Simulation summary

AlN (aluminium nitride), substitutional Re impurity at the Al site, charge +2, spin 1, about C3v symmetry, nucleus: N with 1 Re at 1.91 Å and 3 Al at 1.95 to 1.97 Å, 1.91 Å from the atom with the most spin, mean of 3 alike
functional: PBEsol on HSE06 geometries
a$_{iso}$(¹⁴N): -1.09 MHz
dipolar hyperfine coupling T of ¹⁴N (A∥ = A$_{iso}$ + 2T): 1.71 MHz
¹⁴N nuclear quadrupole coupling constant: 0.85 MHz
Voronoi spin population of the atom: 0.114 electrons